First-principles data

α-cristobalite SiO2(101) with 4.9 single silanols per nm², N atom (in a molecule with no bond to the surface; bonded to 2 C; accepting an H bond from O) of intact adsorbed 1,2,4-triazole, coverage 0.61 per nm² by r2SCAN ΔSCF on r2SCAN+rVV10 geometries (remark: not checked against measurements) -> core-level N 1s binding-energy shift (relative to N bonded to 2 C in gaseous triazole) 0.45 eV, initial-state part of the N 1s shift (relative to N bonded to 2 C in gaseous triazole) 1.36 eV, final-state (screening) part of the N 1s shift (relative to N bonded to 2 C in gaseous triazole) -0.91 eV
(0001)-oriented β-Si₃N₄ with surface concentrations of 6.0 × 10¹⁴ NH₂/cm² and 6.0 × 10¹⁴ NH/cm², N atom (in Cl4H5HfN3Ta; bonded to H, Ta and Hf) of the adsorbed product of the step Hf-N-H* + TaCl5 → Hf-N-TaCl4* + HCl (earlier: HfCl4 binds at N-H and loses Cl as HCl, then NH3 replaces the grafted group's Cl with NH2, releasing HCl (three times)), coverage 0.67 per nm² by PBEsol ΔSCF on r2SCAN+rVV10 geometries (remark: not checked against measurements; the product may have lower forms) -> core-level N 1s binding-energy shift (relative to N bonded to 3 H in gaseous NH3) -5.44 eV